Calculated properties

r2SCAN+rVV10 gives antipolar orthorhombic (Pbca) Hf0.5Zr0.5O2 with Sc on 6.25% of the cation sites and compensating vacancies on 1.56% of the O sites (clamped to the polar phase's (111) plane at 0% biaxial strain, in its own lowest orientation, one quasi-random Hf15Zr15Sc2O63 cell) a Bader charge of Sc (average) of 2.12 e, a Bader charge of Hf (average) of 2.73 e, a Bader charge of Zr (average) of 2.69 e and a Bader charge of O (average) of -1.36 e.
r2SCAN+rVV10 predicts that scandium-doped tetragonal HfO₂ (P42/nmc), 6.25% of cation sites, with O vacancies on 1.56% (compensating) plus 3.12% (uncompensated) of O sites (stress-free, one quasi-random Hf30Sc2O61 cell) (remark: the tetragonal cell is distorted, and is tetragonal only on average) has a Bader charge of Sc (average) of 1.98 e, a Bader charge of Hf (average) of 2.66 e and a Bader charge of O (average) of -1.37 e.
r2SCAN+rVV10 gives cation-codoped polar orthorhombic ZrO₂ containing Sc (3.12% of cation sites) and Nb (3.12% of cation sites) (stress-free, one quasi-random Zr30ScNbO64 cell) a Bader charge of Sc (average) of 2.14 e, a Bader charge of Zr (average) of 2.69 e, a Bader charge of Nb (average) of 2.88 e and a Bader charge of O (average) of -1.34 e.
r2SCAN+rVV10 gives non-polar orthorhombic (Pbcn) HfO2 with Sc on 12.5% of the cation sites and compensating vacancies on 3.12% of the O sites (stress-free, one quasi-random Hf28Sc4O62 cell) a Bader charge of Sc (average) of 2.11 e, a Bader charge of Hf (average) of 2.73 e and a Bader charge of O (average) of -1.37 e.
r2SCAN+rVV10 predicts that wurtzite-structure AlN with an overall cation-site Sc fraction of 25% and the dopants filling adjacent cation layers along c in turn (stress-free, Al36Sc12N48 cell) has a Bader charge of Sc (average) of 1.83 e, a Bader charge of Al (average) of 2.49 e and a Bader charge of N (average) of -2.33 e.
r2SCAN+rVV10 predicts that tetragonal P42/nmc HfO₂ with Sc substituting 12.5% of the cation sites and F substituting 6.25% of the anion sites (stress-free, one quasi-random Hf28Sc4O60F4 cell) (remark: the tetragonal cell is distorted, and is tetragonal only on average) has a Bader charge of Sc (average) of 2.13 e, a Bader charge of Hf (average) of 2.74 e, a Bader charge of O (average) of -1.37 e and a Bader charge of F (average) of -0.81 e.
r2SCAN gives ScAl (Pm-3m) a mean Bader charge on scandium of 1.28 e and a mean Bader charge on aluminum of -1.28 e.
r2SCAN+rVV10 gives the tetragonal polymorph of ZrO₂ (P42/nmc) with 3.12% of its cation sites taken by Sc and 3.12% by Ta (stress-free, one quasi-random Zr30ScTaO64 cell) a Bader charge of Sc (average) of 2.14 e, a Bader charge of Zr (average) of 2.70 e, a Bader charge of Ta (average) of 3.00 e and a Bader charge of O (average) of -1.34 e.
r2SCAN+rVV10 predicts that polar orthorhombic (Pca21) HfO₂ with Sc on 6.25% of the cation sites and compensating vacancies on 1.56% of the O sites ((111) film at +3% biaxial strain, one quasi-random Hf30Sc2O63 cell) has a Bader charge of Sc (average) of 2.12 e, a Bader charge of Hf (average) of 2.73 e and a Bader charge of O (average) of -1.37 e.
r2SCAN+rVV10 predicts that antipolar orthorhombic (Pbca) ZrO2 with Sc on 6.25% of the cation sites and F on 3.12% of the anion sites (stress-free, one quasi-random Zr30Sc2O62F2 cell) has a Bader charge of Sc (average) of 2.14 e, a Bader charge of Zr (average) of 2.69 e, a Bader charge of O (average) of -1.34 e and a Bader charge of F (average) of -0.82 e.
r2SCAN+rVV10 predicts that tetragonal P42/nmc Hf₀.₅Zr₀.₅O₂ with Sc substituting 6.25% of the cation sites and F substituting 3.12% of the anion sites (stress-free, one quasi-random Hf15Zr15Sc2O62F2 cell) has a Bader charge of Sc (average) of 2.14 e, a Bader charge of Hf (average) of 2.74 e, a Bader charge of Zr (average) of 2.70 e, a Bader charge of O (average) of -1.36 e and a Bader charge of F (average) of -0.81 e.
r2SCAN+rVV10 gives polar orthorhombic (Pca21) ZrO₂ with Sc on 6.25% of the cation sites and compensating vacancies on 1.56% of the O sites ((001) film at 0% biaxial strain, one quasi-random Zr30Sc2O63 cell) a Bader charge of Sc (average) of 2.12 e, a Bader charge of Zr (average) of 2.69 e and a Bader charge of O (average) of -1.35 e.
r2SCAN+rVV10 gives layered hexagonal (held flat) AlN with Sc on 33.3% of the cation sites, with the dopants confined to every second basal plane (stress-free, Al32Sc16N48 cell) a Bader charge of Sc (average) of 1.89 e, a Bader charge of Al (average) of 2.50 e and a Bader charge of N (average) of -2.30 e.
r2SCAN+rVV10 gives monoclinic (P21/c) HfO2 with Sc on 12.5% of the cation sites and compensating vacancies on 3.12% of the O sites (clamped to the polar phase's (111) plane at +2% biaxial strain, in its own lowest orientation, one quasi-random Hf28Sc4O62 cell) a Bader charge of Sc (average) of 2.11 e, a Bader charge of Hf (average) of 2.71 e and a Bader charge of O (average) of -1.36 e.
r2SCAN+rVV10 predicts that co-substituted orthorhombic ZrO₂ (space group Pbcn, No. 60) with 12.5% Sc occupancy of the cation sites and 6.25% F occupancy of the anion sites (stress-free, one quasi-random Zr28Sc4O60F4 cell) has a Bader charge of Sc (average) of 2.15 e, a Bader charge of Zr (average) of 2.70 e, a Bader charge of O (average) of -1.35 e and a Bader charge of F (average) of -0.82 e.